crystal & symmetry & case & functional & remark & ²⁵Mg Fermi contact term a_iso [MHz] & ²⁵Mg axial hyperfine parameter b (A∥ = a + 2b) [MHz] \\
\hline
MgO & Fm-3m & F on O's site next to F on O's site, charge +1, spin 1/2, about D2h symmetry, nucleus: Mg with 4 O at 2.02 to 2.09 Å, with the most spin, mean of 2 alike & DFT-HSE06 & this charge is never the stable one; the isotropic part lacks core polarization & -77.7 & -2.26 \\